MoCl5 adsorbed on a full inhibitor layer of butanoic acid (bound by nPrCOOH + NH2* → C4H7O2* + NH3; 4.3 per nm²) on amorphous Si3N4 with 4.3 NH2 and 4.3 NH per nm² (1.16 nm² cell, gas at 10 Pa) was studied in transition-state theory on HSE06-D3(BJ)//r2SCAN+rVV10 (remark: not checked against measurements; its electronic state is in doubt; one patch of a glass that a learned potential made; the slab has a lower form; with estimated vibrations), where its log10 of the equilibrium fractional coverage by the intact molecule, ignoring reactions (400 °C) equals -8.9.